Calculated properties

A tin atom occupying a silicon lattice site in 3C-SiC in F-43m, no. 216 (BTE-RTA at 300 K, neutral defect density of 1e20 cm^-3) was studied in r²SCAN + T-matrix and Boltzmann transport (remark: this method missed its lab check; may not be converged in the phonon mesh), where its phonon frequency (below which 50% of the heat is carried) equals 2.6 THz and its phonon mean free path (below which 50% of the heat is carried) equals 750 nm.
Within r²SCAN + T-matrix and Boltzmann transport, La on Ga's site in ZnInGaO4 in R3m (ordered model, neutral, 1e20 defects/cm³, 300 K, relaxation-time approximation) (remark: this method missed its lab check; the real, disordered material conducts heat much less well) is found to have a phonon frequency (below which 50% of the heat is carried) of 1.3 THz and a phonon mean free path (below which 50% of the heat is carried) of 260 nm.
Within r²SCAN + T-matrix and Boltzmann transport, an antimony atom occupying a silicon lattice site in β-Si3N4 (defect charge -1, off-center Sb resembling an interstitial next to a vacancy, scattering by free carriers excluded, 1e20 defects per cm³, at 300 K within the RTA) (remark: this method missed its lab check on dopants that give free carriers; the defect's scattering is probably a little low; this method makes the pure crystal's conductivity far too high) is found to have a phonon frequency (below which 50% of the heat is carried) of 2.7 THz and a phonon mean free path (below which 50% of the heat is carried) of 150 nm.
Within PBEsol (partly with r²SCAN force constants) + T-matrix and Boltzmann transport, a carbon atom occupying an aluminum lattice site in wurtzite AlN in P63mc, no. 186 (charge state 0, 1 unpaired spin, C displaced from the lattice site, defect density 1e20 cm⁻³, RTA at 300 K) (remark: the same calculation in r2SCAN missed its lab check; leaves out scattering by the defect's spin or reorientation) is found to have a phonon frequency (below which 50% of the heat is carried) of 3.5 THz and a phonon mean free path (below which 50% of the heat is carried) of 480 nm.
Within PBEsol (partly with r²SCAN force constants) + T-matrix and Boltzmann transport, a molybdenum interstitial in diamond (C) (BTE-RTA at 300 K, neutral defect density of 1e20 cm^-3) (remark: the same calculation in r2SCAN missed its lab check; from a small supercell, whose images affect the defect strongly) is found to have a phonon frequency (below which 50% of the heat is carried) of 9.5 THz and a phonon mean free path (below which 50% of the heat is carried) of 170 nm.
Within r²SCAN + T-matrix and Boltzmann transport, a copper interstitial in diamond cubic Si in Fd-3m, no. 227 (defect charge +1, conc. 1E20 cm-3, temp. 300 K, relaxation-time approx., w/o free-carrier scattering) (remark: this method missed its lab check on dopants that give free carriers; rough, as an atom is too loosely held to be harmonic) is found to have a phonon frequency (below which 50% of the heat is carried) of 3.0 THz and a phonon mean free path (below which 50% of the heat is carried) of 160 nm.
Within r²SCAN + T-matrix and Boltzmann transport, interstitial As in MgO in Fm-3m (charge +3, no free-carrier scattering, 1e20 defects/cm³, 300 K, relaxation-time approximation) (remark: this method missed its lab check on dopants that give free carriers; the defect's scattering is probably a little low) is found to have a phonon frequency (below which 50% of the heat is carried) of 5.5 THz and a phonon mean free path (below which 50% of the heat is carried) of 19 nm.
Interstitial Mg in bixbyite In2O3 in Ia-3 (charge +2, no free-carrier scattering, 1e20 defects/cm³, 300 K, relaxation-time approximation) was studied in r²SCAN + T-matrix and Boltzmann transport (remark: this method missed its lab check on dopants that give free carriers; the defect's scattering is probably a little low), where its phonon frequency (below which 50% of the heat is carried) equals 1.3 THz and its phonon mean free path (below which 50% of the heat is carried) equals 140 nm.
Within HSE06 (partly with r²SCAN force constants) + T-matrix and Boltzmann transport, As on O's site in alpha-Al2O3 in R-3c (charge -1, no free-carrier scattering, 1e20 defects/cm³, 300 K, relaxation-time approximation) (remark: the same calculation in r2SCAN missed its lab check on dopants that give free carriers; the defect's scattering is probably a little low) is found to have a phonon frequency (below which 50% of the heat is carried) of 3.9 THz and a phonon mean free path (below which 50% of the heat is carried) of 39 nm.